Calculated properties

hBN with C on B(0,0) N(0,0) and O on N(-1,0) and Be on B(1,0) at (+0.7, +0.7)% strain
functional: r2SCAN Berry phase and orbital centroids
dipole moment difference between excited and ground states: 4.94 D